Ti₂FeIr [P4/mmm] by r2SCAN -> density 10.14 g/cm3, formation energy with respect to competing phases 29 meV/atom, cohesive energy (E_coh) 5.93 eV/atom, DOS(EF) 0.46 per eV per atom
AgFe₄F₁₄ [C2/c] by r²SCAN+U -> cell volume per atom 13.2 Å^3/atom
Li₂InAlTe₄ [I-4] by r²SCAN+rVV10 -> ΔHf -0.79 eV/atom
La₂Pd₂S₅ [C2/m] by r²SCAN+rVV10 -> density 5.39 g/cm3, formation energy with respect to competing phases 77 meV/atom, cohesive energy (E_coh) 5.18 eV/atom
Na2FeAlMo2O10 [P3m1] by r²SCAN+U -> ΔHf -2.16 eV/atom
Ca₃Ti₃Cu₄ [Amm2] by r2SCAN -> net magnetization 0.01 μB/atom
Co₇Ge [Im-3m] by r2SCAN -> net magnetization 1.62 μB/atom
Fr₂CsScF₆ [Fm-3m], (100) face by r2SCAN -> surface formation energy 0.31 J m⁻²
NaMnFe₃W₂O₁₂ [R3] by r²SCAN+U -> calculated Eg^dir 1.72 eV
K2HgZnH4 [I-42m] by GW (G0W0@HSE06) -> calculated band gap 5.13 eV
GeS₂ (germanium disulphide) [P6₂22] by r2SCAN -> electronic contribution to the dielectric constant from r2SCAN 5.17
Na₇NbO₆ [P2₁3] by r2SCAN -> ΔHf -1.92 eV/atom
Nb2OTe2 [P21/m] by r²SCAN+rVV10 -> net magnetization 0.00 μB/atom
alpha-krypton(II) fluoride by r²SCAN+rVV10 -> calculated band gap 3.44 eV
Au₂Ir₂Te₅ [Pm] by PET-MAD, harmonic, on a structure that the potential relaxed and DFT didn't -> lowest zone-center optical phonon frequency (MLIP, imaginary shown as negative) 6 1/cm, maximum phonon frequency at Γ from a machine-learned interatomic potential (no NAC) 198 1/cm, minimum phonon frequency over cell-doubling q-points with a machine-learned interatomic potential (negative values denote imaginary frequencies) 3 1/cm, imaginary soft-mode frequency from an ML potential (most negative value, 0 if none) 0 1/cm, upper limit of the phonon spectrum predicted by an ML potential 198 1/cm, first moment of the normalised phonon DOS from a machine-learned potential 117 1/cm
BaMoO3 [P63/mmc], double counting: fixed, bands: r2scan, kelvin: 600 by r²SCAN+DMFT at 600 K with a fixed double counting, paramagnetic -> DMFT gap in the paramagnetic phase 0.0 eV
SnGe [P2₁/m], (212) face by r2SCAN -> workfunction 4.52 eV
ScSiTe₃ [R-3] by r2SCAN -> shear modulus G 13 GPa, tensile modulus 31 GPa
NiN₂O₂F₄ [P-1], start: HSE06 by G0W0@HSE06 -> G0W0 quasiparticle band gap with an HSE06 starting point 3.96 eV, smallest same-spin direct gap from G0W0 on top of HSE06 3.96 eV, CBM exchange splitting (G0W0, HSE06 starting point) 0.00 eV, splitting between majority- and minority-spin valence band edges in HSE06-based G0W0 0.00 eV
AlOI (aluminum oxide iodide) [Pca2₁] by r²SCAN+rVV10 -> net magnetization 0.00 μB/atom
AgCrVO₄ [Pnma] by r²SCAN+U -> cell volume per atom 10.4 Å^3/atom
AgSbSe [P2₁/c] by r²SCAN+rVV10 -> bulk modulus B 48 GPa
BaNiInO4 [Pmmn] by r²SCAN+U (remark: the magnetic order is undecided) -> site magnetic moment (max.) 1.13 μ_B, μ_0M_s 0.11 T, energy of the lowest non-ferromagnetic order relative to the ferromagnetic state 0.0 meV per magnetic atom
Mo₇B₂ [Pmmn] by r2SCAN -> net magnetization 0.00 μB/atom
Co3Zn [Fm-3m] by r2SCAN -> density 8.87 g/cm3, formation energy with respect to competing phases 62 meV/atom, cohesive energy (E_coh) 3.88 eV/atom, DOS(EF) 0.48 per eV per atom
GdRuO4 [Pca21], (101) surface by r2SCAN (remark: may be polar) -> surface formation energy 0.93 J m⁻²
Mo₃TcC₂ [P2₁] by r2SCAN -> cell volume per atom 12.2 Å^3/atom
MoMn2C [Cmcm] by PBEsol -> net magnetization 0.00 μB/atom
Au₂IrO₃ [C2/m] by r2SCAN -> ΔHf -0.36 eV/atom
Y₄Cu₃WO₁₂ [P2₁2₁2] by r²SCAN+U -> ΔHf -2.69 eV/atom
tetragonal Pt₂MnGa, (102) face by r2SCAN -> surface formation energy 1.54 J m⁻²
TiNb₄Te₂S₆ [P6₃/mmc], (0001) face by r2SCAN -> surface formation energy 0.66 J m⁻²